Computed values

Al4Se3S (P3m1), -1.5% biaxial strain in the (0001) plane, other dimensions held / HSE06 / calculated direct band gap 3.149 eV
HfO₈TiZr₂ (Pmm2, No. 25) / GW (G0W0@PBEsol) / calculated bandgap 3.9 eV
ordered ZnS₀.₇₅Se₀.₂₅ (P3m1, No. 156) / PBE / atomic volume 21 Å^3/atom
Cd3Zn2S3Se2 (Cm) / Stillinger-Weber (force field) (remark: without LO-TO splitting) / highest phonon wavenumber at q = 0 (without LO–TO splitting) 429 cm-1